Computed values

Crystal, Space group, System, Functional, Remark, Result, experimental value
TiSiO4, #113, -, HSE, -, ΔH_f -2.9 eV/atom, -
WTi2VC4, #166, "Zr_W center, 1 out of 4", r2SCAN-L, -, density of states within about 0.4 eV of the Fermi energy 0.383 states/eV per atom, -
SrBiVO5, #2, "Cl_O center (site 3 of 5), 1 out of 20", MS1, doubtful: it includes the strain energy of another functional's geometry, ΔE_sub 2.6 eV, -
(001) Pd5Al2 surface, #15, 3.6 Å thick, r²SCAN, -, surface formation energy 1.7 J/m², -
Cd3Zn3SeTe5, P1, "In substituting for Cd (site 2 of 3), 1 in 6", r²SCAN, doubtful, ΔE_sub 1.0 eV, -
ordered ZnS0.75Te0.25, #38, "P_Te center, 1 out of 4", GGA-PBEsol, -, computed maximum bandgap in the neighbourhood of the Fermi energy 0.671 eV; computed highest occupied to lowest unoccupied eigenvalue gap 0.000 eV, -
(010) Ga4NP2As surface, #8, 7.4 Å thick, r²SCAN, -, valence band maximum below the vacuum level 5.6 eV, -
Ta3GaC2, #194, "neutral V_Ta center (3-fold site), 48-atom simulation cell, with respect to the elemental phases", r²SCAN, -, ΔE_f 3.1 eV, -
InGa7Se4S4, #6, "neutral Ga_i center, 32 atoms per supercell", HSE06+D3(BJ), -, computed maximum bandgap in the neighbourhood of the Fermi energy 1.692 eV; computed highest occupied to lowest unoccupied eigenvalue gap 0.000 eV, -
NbCrS5, #11, "2D sheet, 2 monolayers", rVV10, -, cleaving energy 0.5 J/m², -
CrTi2MoN4, P3m1, -, mBEEF, -, density of states within about 0.4 eV of the Fermi energy 0.587 states/eV per atom, -
(010) Zr2N2O surface, #12, 8.5 Å thick, r²SCAN, -, computed smallest valence-to-conduction band gap at the same k-point 1.764 eV, -
YSeF, P-6m2, -, rMS-RPBEl, doubtful: it includes the strain energy of another functional's geometry, ΔH_f -2.8 eV/atom, -
rhombohedral Al4C3, -, "Ge_C center (5-fold site), 1 out of 27", HSE, -, computed maximum bandgap in the neighbourhood of the Fermi energy 1.203 eV; computed highest occupied to lowest unoccupied eigenvalue gap 1.203 eV, undoped Al4C3 (R-3m): band gap = 2.0 eV (approximate value)
In2Ga2PSb3, #166, -, PET-OMAD-S (machine-learned potential), -, lowest optical phonon frequency at Γ (imaginary shown as negative) 36.01 cm⁻¹, -
BaTiV2O8, C2/m, -, r²SCAN, -, shear sound speed (polycrystalline) 2.895 km/s; Debye temperature from elastic wave velocities 385.5 K, -
Cd2Zn2SeTe3, P-4m2, "Br substituting for Te (next to 4 Cd), 1 in 12", r²SCAN, -, length of lattice vector a 4.388 Å; unit cell dimension c 12.61 Å; mean dopant-site bond length (CN = 4) 2.883 Å; relative change in volume per atom 0.641 %, -
(110) MgLa2Al surface, #225, 13.5 Å thick, r2SCAN+SOC, -, work function φ 3.3 eV, -
Hf2Mo3Cr, R-3m, "neutral Mo-on-Cr antisite, 24-atom cell", TASK, -, density of states within about 0.4 eV of the Fermi energy 0.523 states/eV per atom, -
MgSc4Ag, P4/mmm, "(101) surface, 12.6 Å film", HSE, -, work function φ 3.2 eV, -
(110) Rh2NiAl3 surface, #123, 8.4 Å thick, HISS, -, work function φ 4.8 eV, -
CsLiCd3O4, Cm, "neutral Cd vacancy (site 3 of 3), 27-atom cell", AM05, -, M_tot per cell 2 Bohr magnetons; largest atomic spin magnetic moment 0.257 Bohr magnetons, -
CaB2O4, #1, "neutral V_B center (3-fold site), 28 atoms per supercell", HSE, -, computed maximum bandgap in the neighbourhood of the Fermi energy 3.611 eV; computed highest occupied to lowest unoccupied eigenvalue gap 3.611 eV; M_tot per cell 1 Bohr magnetons; largest atomic spin magnetic moment 0.732 Bohr magnetons, -
(10-10) Ti3W3Al2 surface, #155, 6.1 Å thick, optB88-vdW, doubtful: it includes the strain energy of another functional's geometry, surface formation energy 2.4 J/m², -
La3Cu, #62, "Lu_La center (15-fold site), 1 out of 24", r²SCAN, -, ΔE_sub 0.1 eV, -
Ca2Al2O5, #46, "As_O center (site 1 of 3), 10% As doping", r²SCAN, -, computed maximum bandgap in the neighbourhood of the Fermi energy 1.742 eV; computed highest occupied to lowest unoccupied eigenvalue gap 0.680 eV, -
Mg3MnO4, #47, -, WC+U, -, computed maximum bandgap in the neighbourhood of the Fermi energy 2.742 eV; computed highest occupied to lowest unoccupied eigenvalue gap 2.742 eV, -
BaCaPt2Ga2, #164, -, r2SCAN+SOC, -, density of states within about 0.4 eV of the Fermi energy 0.545 states/eV per atom, -
TaCu2Al, P4mm, -, WC, doubtful: it includes the strain energy of another functional's geometry, ΔH_f -0.1 eV/atom, -
V3CrSe8, R-3m, -, rVV10, -, incompressibility 35 GPa, -
Sr2BiNbO6, R3, "neutral O vacancy (4-fold site), 30-atom cell", RS-DDH, -, computed highest occupied to lowest unoccupied eigenvalue gap 2.042 eV, -
(110) Rh5Zn4Si surface, #123, 4.2 Å thick, rev-vdW-DF2, -, work function φ 5.0 eV, -